Simulation summary

With r²SCAN + spin-orbit coupling, we obtain for holes in Bi₂CaMg₂ in #164 (remark: The undoped crystal's own electrons and holes change the coefficient by 10 μV/K or more up to 10¹⁸ per cm³ at 600 K and up to 10¹⁹ at 900 K, and the second set's often at heavier doping and lower temperature too. Those values hang on the gap, and on giving electrons and holes the same relaxation time. r2SCAN usually makes a gap too narrow. HSE06 gives these bands a gap of 0.51 eV) a Seebeck coefficient at 600 K (doping 1e+18 per cm³) of 380 μV/K, a Seebeck coefficient at 600 K (doping 1e+19 per cm³) of 264 μV/K and a Seebeck coefficient at 600 K (doping 1e+20 per cm³) of 115 μV/K. With r²SCAN, we obtain for Ag₂CuPS₄ in #82 a largest Pockels coefficient of 2.79 pm/V, a largest n3r of 56.3 pm/V and a largest n3r over the permittivity along the field of 6.15 pm/V. Calculations on electrons in NaAsS2 in P21/c with HSE06 + spin-orbit coupling yield a Seebeck coefficient at 300 K (doping 1e+18 per cm³) of -463 μV/K, a Seebeck coefficient at 300 K (doping 1e+19 per cm³) of -269 μV/K, a Seebeck coefficient at 300 K (doping 1e+20 per cm³) of -109 μV/K and a Seebeck coefficient at 300 K (doping 1e+21 per cm³) of -28 μV/K. With r²SCAN + spin-orbit coupling, we obtain for electrons in CuGa2AsS2 in I-4m2 (remark: The undoped crystal's own electrons and holes change the coefficient by 10 μV/K or more up to 10¹⁸ per cm³ at 600 K and up to 10¹⁹ at 900 K, and the second set's often at heavier doping and lower temperature too. Those values hang on the gap, and on giving electrons and holes the same relaxation time. r2SCAN usually makes a gap too narrow. HSE06 gives these bands a gap of 1.14 eV) a Seebeck coefficient at 300 K (doping 1e+18 per cm³) of -226 μV/K, a Seebeck coefficient at 300 K (doping 1e+19 per cm³) of -84 μV/K and a Seebeck coefficient at 300 K (doping 1e+20 per cm³) of -29 μV/K.